We ran MACE-MPA-0 (machine-learned potential) on Sc$_{2}$CoGa [Fm$\bar{3}$m] (remark: not the ground state) and found that its longitudinal sound velocity v$_{l}$ (polycrystalline) is 5.442 km/s, its transverse sound velocity v$_{t}$ of the polycrystalline aggregate is 3.003 km/s and its elastic Debye temperature θ$_{D}$ is 388.1 K.
We ran DFT-PBEsol on Fe$_{11}$Si [Cmmm] and found that its longitudinal sound velocity v$_{l}$ (polycrystalline) is 6.638 km/s, its transverse sound velocity v$_{t}$ of the polycrystalline aggregate is 3.641 km/s and its elastic Debye temperature θ$_{D}$ is 547.0 K.
We ran SevenNet-l3i5 (machine-learned potential) on SrGeS$_{3}$ [Pm$\bar{3}$m] and found that its longitudinal sound velocity v$_{l}$ (polycrystalline) is 5.199 km/s, its transverse sound velocity v$_{t}$ of the polycrystalline aggregate is 2.800 km/s and its elastic Debye temperature θ$_{D}$ is 328.5 K.
We ran DFT-PBEsol on ordered Ta$_{0.5}$Nb$_{0.5}$Pd$_{3}$ [P$\bar{6}$m2] and found that its longitudinal sound velocity v$_{l}$ (polycrystalline) is 5.328 km/s, its transverse sound velocity v$_{t}$ of the polycrystalline aggregate is 2.755 km/s and its elastic Debye temperature θ$_{D}$ is 372.5 K.
When Ru$_{3}$Co$_{3}$Ni$_{2}$Al$_{4}$ [P2/m] is calculated with DFT-PBEsol, the longitudinal sound velocity v$_{l}$ (polycrystalline) is 6.657 km/s, the transverse sound velocity v$_{t}$ of the polycrystalline aggregate is 3.656 km/s and the elastic Debye temperature θ$_{D}$ is 531.4 K.
When Ga3B5In4P8As4 [C2] is calculated with PET-OMat-S (machine-learned potential), the longitudinal sound velocity v$_{l}$ (polycrystalline) is 5.698 km/s, the transverse sound velocity v$_{t}$ of the polycrystalline aggregate is 3.240 km/s and the elastic Debye temperature θ$_{D}$ is 402.2 K.
When NbMoWPt$_{2}$Si$_{6}$ [Cm] is calculated with DFT-PBEsol, the longitudinal sound velocity v$_{l}$ (polycrystalline) is 5.548 km/s, the transverse sound velocity v$_{t}$ of the polycrystalline aggregate is 2.771 km/s and the elastic Debye temperature θ$_{D}$ is 381.3 K.
When Mg$_{3}$Lu$_{2}$ScN$_{3}$O$_{3}$ [C2/m] is calculated with HISS, the longitudinal sound velocity v$_{l}$ (polycrystalline) is 7.429 km/s, the transverse sound velocity v$_{t}$ of the polycrystalline aggregate is 4.587 km/s and the elastic Debye temperature θ$_{D}$ is 669.9 K.
We ran DFT-PBEsol on Li3TeF [Pm-3m] and found that its longitudinal sound velocity v$_{l}$ (polycrystalline) is 4.722 km/s, its transverse sound velocity v$_{t}$ of the polycrystalline aggregate is 2.899 km/s and its elastic Debye temperature θ$_{D}$ is 391.0 K.
When YAuCuIn [F$\bar{4}$3m] is calculated with PET-MAD-S 1.6 (machine-learned potential), the longitudinal sound velocity v$_{l}$ (polycrystalline) is 3.365 km/s, the transverse sound velocity v$_{t}$ of the polycrystalline aggregate is 1.526 km/s and the elastic Debye temperature θ$_{D}$ is 189.6 K.
When ordered Sr$_{0.5}$Ca$_{0.5}$AgO$_{2}$ [P$\bar{1}$] is calculated with DFT-PBEsol, the longitudinal sound velocity v$_{l}$ (polycrystalline) is 5.004 km/s, the transverse sound velocity v$_{t}$ of the polycrystalline aggregate is 2.578 km/s and the elastic Debye temperature θ$_{D}$ is 355.4 K.
When CrIr$_{2}$Rh [I$\bar{4}$m2] is calculated with DFT-PBEsol, the longitudinal sound velocity v$_{l}$ (polycrystalline) is 5.974 km/s, the transverse sound velocity v$_{t}$ of the polycrystalline aggregate is 3.511 km/s and the elastic Debye temperature θ$_{D}$ is 488.9 K.
We ran DFT-PBEsol on Ti4Mo2CoNi [I4/mmm] and found that its longitudinal sound velocity v$_{l}$ (polycrystalline) is 5.859 km/s, its transverse sound velocity v$_{t}$ of the polycrystalline aggregate is 2.688 km/s and its elastic Debye temperature θ$_{D}$ is 373.1 K.
When rock-salt strontium polonide is calculated with DFT-PBEsol, the longitudinal sound velocity v$_{l}$ (polycrystalline) is 2.993 km/s, the transverse sound velocity v$_{t}$ of the polycrystalline aggregate is 1.726 km/s and the elastic Debye temperature θ$_{D}$ is 168.8 K.
We ran DFT-PBEsol on Nb$_{2}$Pt$_{2}$Ag$_{5}$Pd$_{3}$ [Cm] and found that its longitudinal sound velocity v$_{l}$ (polycrystalline) is 4.555 km/s, its transverse sound velocity v$_{t}$ of the polycrystalline aggregate is 2.200 km/s and its elastic Debye temperature θ$_{D}$ is 293.6 K.
We ran DFT-r2SCAN on ordered Mg$_{0.25}$Zn$_{0.5}$Hg$_{0.25}$S$_{0.25}$Te$_{0.75}$ [Amm2] and found that its longitudinal sound velocity v$_{l}$ (polycrystalline) is 3.612 km/s, its transverse sound velocity v$_{t}$ of the polycrystalline aggregate is 1.845 km/s and its elastic Debye temperature θ$_{D}$ is 200.4 K.
We ran DFT-PBEsol on Zn$_{2}$VO$_{4}$ [C2/m] and found that its longitudinal sound velocity v$_{l}$ (polycrystalline) is 5.273 km/s, its transverse sound velocity v$_{t}$ of the polycrystalline aggregate is 2.643 km/s and its elastic Debye temperature θ$_{D}$ is 394.9 K.
When IrCoGe$_{2}$ [P4/mmm] is calculated with DFT-PBEsol, the longitudinal sound velocity v$_{l}$ (polycrystalline) is 4.504 km/s, the transverse sound velocity v$_{t}$ of the polycrystalline aggregate is 1.823 km/s and the elastic Debye temperature θ$_{D}$ is 260.2 K.
When Li$_{3}$Al$_{2}$GaO$_{6}$ [C2/m] is calculated with DFT-PBEsol, the longitudinal sound velocity v$_{l}$ (polycrystalline) is 8.274 km/s, the transverse sound velocity v$_{t}$ of the polycrystalline aggregate is 4.940 km/s and the elastic Debye temperature θ$_{D}$ is 803.2 K.
When Hf$_{2}$Zr$_{2}$PtAu$_{3}$ [I4mm] is calculated with DFT-PBEsol, the longitudinal sound velocity v$_{l}$ (polycrystalline) is 4.092 km/s, the transverse sound velocity v$_{t}$ of the polycrystalline aggregate is 2.154 km/s and the elastic Debye temperature θ$_{D}$ is 269.5 K.
When TaPtAl [F$\bar{4}$3m] is calculated with DFT-PBEsol, the longitudinal sound velocity v$_{l}$ (polycrystalline) is 4.942 km/s, the transverse sound velocity v$_{t}$ of the polycrystalline aggregate is 2.611 km/s and the elastic Debye temperature θ$_{D}$ is 331.0 K.
When Al$_{3}$Ga$_{3}$P$_{5}$As [P1] is calculated with DFT-r2SCAN, the longitudinal sound velocity v$_{l}$ (polycrystalline) is 6.738 km/s, the transverse sound velocity v$_{t}$ of the polycrystalline aggregate is 3.912 km/s and the elastic Debye temperature θ$_{D}$ is 469.9 K.
We ran DFT-PBEsol on Zr8Pt2InGa5 [I4/mmm] and found that its longitudinal sound velocity v$_{l}$ (polycrystalline) is 4.625 km/s, its transverse sound velocity v$_{t}$ of the polycrystalline aggregate is 2.403 km/s and its elastic Debye temperature θ$_{D}$ is 303.4 K.
When Cs$_{2}$MnBr$_{6}$ [Fm$\bar{3}$m] is calculated with PET-OMat-S (machine-learned potential), the longitudinal sound velocity v$_{l}$ (polycrystalline) is 1.738 km/s, the transverse sound velocity v$_{t}$ of the polycrystalline aggregate is 0.940 km/s and the elastic Debye temperature θ$_{D}$ is 93.74 K.